DFT results

Calculations on MgZnO2:Hf (space group Pmc2₁) with Hf substituting 6.25% of Mg, [Hf_Mg] = 1.3×10²¹ cm⁻³ (ordered alloy phase, periodic dopants in the neutral charge state, undoped r2SCAN lattice vectors, spin-orbit effects omitted) with r2SCAN (remark: not checked against measurements) yield a free-electron density normalized to the dopant density (n/N_dop) of 2.